glaserite-type V2HoK3O8, mobile holes (h⁺)
functional: HSE06
highest power factor over relaxation time (300 K): 25 ×10¹⁰ W/(m K² s)
highest power factor over relaxation time (600 K): 33 ×10¹⁰ W/(m K² s)
highest power factor over relaxation time (900 K): 34 ×10¹⁰ W/(m K² s)

Cs3MgH5 in I4/mcm
functional: r²SCAN
band edge's slope at 300 K (valence edge at a fixed lattice): 0.20 meV/K
band edge's zero point shift (valence edge at a fixed lattice): 220 meV
band edge's shift at 300 K (valence edge at a fixed lattice): 247 meV

full-Heusler TiRu2Si, mobile holes (h⁺)
functional: HSE06 with spin–orbit coupling
Seebeck coefficient at 900 K (doping 1e+18 per cm³): 340 μV/K
Seebeck coefficient at 900 K (doping 1e+19 per cm³): 356 μV/K
Seebeck coefficient at 900 K (doping 1e+20 per cm³): 179 μV/K

ZrF4 (zirconium fluoride) in P21/c
functional: r²SCAN
electronic permittivity: 2.71
ionic permittivity: 7.57
refractive index: 1.65
birefringence: 0.036
reflectance below the gap: 0.060
electronic polarisability: 5.21 Å³ per formula unit
experimental value: ZrF4 (phase not stated): refractive index 1.59 (monoclinic)

SbSiTe3 in R-3
functional: r2SCAN with spin–orbit coupling
remark: The undoped crystal's own electrons and holes change the coefficient by 10 μV/K or more up to 10¹⁸ per cm³ at 600 K and up to 10¹⁹ at 900 K, and the second set's often at heavier doping and lower temperature too. Those values hang on the gap, and on giving electrons and holes the same relaxation time. r2SCAN usually makes a gap too narrow. HSE06 gives these bands a gap of 0.66 eV
undoped Seebeck coefficient (300 K): -492 μV/K
undoped Seebeck coefficient (600 K): -193 μV/K
undoped Seebeck coefficient (900 K): -73 μV/K

BiZnBa2Sb in Cmc21, mobile holes (h⁺)
functional: HSE06 with spin–orbit coupling
Seebeck coefficient at 300 K (doping 1e+18 per cm³): 331 μV/K
Seebeck coefficient at 300 K (doping 1e+19 per cm³): 160 μV/K
Seebeck coefficient at 300 K (doping 1e+20 per cm³): 67 μV/K

tavorite-type Fe(SO4)(OH) in C2/c
functional: r2SCAN+U
energy above hull: 0.0 meV/atom
density: 3.29 g/cm³

VCrO3 in R3c
functional: r2SCAN+U
calculated least direct gap: 1.56 eV

SrCaO2 in R-3m
functional: HSE06
electronic permittivity: 3.37
refractive index: 1.84
birefringence: 0.001
reflectance below the gap: 0.087
electronic polarisability: 6.51 Å³ per formula unit

Li2MnF6 (lithium hexafluoromanganate(IV)) in P-3m1
functional: r2SCAN+U
magnetic moment: 0.33 μB/atom

Mg2ZnO3 in P-3m1, holes
functional: r2SCAN with spin–orbit coupling
highest power factor over relaxation time (300 K): 16 ×10¹⁰ W/(m K² s)
highest power factor over relaxation time (600 K): 48 ×10¹⁰ W/(m K² s)
highest power factor over relaxation time (900 K): 73 ×10¹⁰ W/(m K² s)

Al17O21N3 in P1
functional: r²SCAN
largest Pockels coefficient: 0.12 pm/V
largest n3r: 0.67 pm/V
largest n3r over the permittivity along the field: 0.07 pm/V

Zn2HgMgSe4 in I-42m, calculated at 300 K
functional: r2SCAN+rVV10
lattice thermal conductivity (a): 2.6 W/(m K)
lattice thermal conductivity (b): 2.6 W/(m K)
lattice thermal conductivity (c): 2.0 W/(m K)

NpNa5O6 in C2/m, mobile holes (h⁺)
functional: HSE06 with spin–orbit coupling
remark: The holes are so heavy that they may hop rather than move in bands, which the calculation assumes
Seebeck coefficient at 600 K (doping 1e+18 per cm³): 853 μV/K
Seebeck coefficient at 600 K (doping 1e+19 per cm³): 654 μV/K
Seebeck coefficient at 600 K (doping 1e+20 per cm³): 456 μV/K
Seebeck coefficient at 600 K (doping 1e+21 per cm³): 255 μV/K

C2H14CuF8N2O4V2 in P-1
functional: r2SCAN+U+rVV10
magnetic moment: 0.03 μB/atom

CsAuF6 (cesium hexafluoroaurate) in R-3
functional: r²SCAN
calculated band gap: 2.94 eV